Simulation summary

Crystal; Theory; Remark; Segregation energy from the same defect in bulk NiSi (negative if bound) [eV]
diffusion of the interstitial N along the (011) twin boundary in MnP-type NiSi; RPBE; "not checked against measurements; some host atoms leave their sites in the lowest form"; -0.42